DFT results

hybrid DFT (HSE06) gives D019 Fe3Sn (P63/mmc) (-0.5% uniaxial strain along [1-100]) a calculated band gap of 0.00 eV. hybrid DFT (HSE06) gives Al₃Cu (C2/m) a calculated band gap of 0.00 eV.